crystal & case & functional & remark & quadrupole coupling C_Q of ¹⁷O [MHz] \\
\hline
amorphous InGaZnO4 of low density (5.24 g/cm³) & O atom (bonded to 1 In and 2 Ga; to 2 In and 2 Ga without the defect; 3.88 Å from the defect) at interstitial H (charge -1; as a hydroxyl; nearest metals In at 2.5 Å, In at 2.7 Å, Zn at 2.8 Å, In at 2.8 Å and In at 3.1 Å) & HSE06 on r2SCAN geometries & such values missed their lab check; a learned potential made the glass; metals trap two of the electrons, and in HSE06 such forms are almost never as stable as charge +1; includes a lasting rearrangement of the glass & 5.86 \\